First-principles data

LAK on r2SCAN geometries gives an In atom (bonded to 6 O; to 5 O without the defect; 2.61 Å from the defect) at interstitial H (charge +1; as a hydroxyl; nearest metals In at 2.5 Å, Zn at 2.6 Å, In at 2.6 Å, Zn at 2.7 Å and Ga at 2.9 Å) in a-InGaZnO4 (low density, 5.53 g/cc) (remark: such values missed their lab check, which had only other elements; a learned potential made the glass; includes a lasting rearrangement of the glass) a quadrupole coupling C_Q of ¹¹⁵In of 184 MHz.